Simulation summary

| Crystal | Case | Method | Remark | Overall reaction energy per atom removed [eV] |
|---|---|---|---|---|
| amorphous ZrF4 (a-ZrF4) | reaction Zr* + 4 F* + 3 SiI4(g) → Zr vacancy + ZrFI3(g) + 3 SiFI3(g) at a top Zr atom (originally bonded to 6 F), 1.39 nm² slab cell | r2SCAN+rVV10 | this method missed its lab check on which materials etch; one site of one small amorphous model | 2.14 |
| YF3(010) | reaction Y* + 3 F* + 2 Si(CH3)3(OCH3)(g) → Y vacancy + YF(OCH3)2(g) + 2 SiF(CH3)3(g) at a top Y atom (originally bonded to 8 F), 1.66 nm² cell | r2SCAN+rVV10 | this method missed its lab check on which materials etch | 6.63 |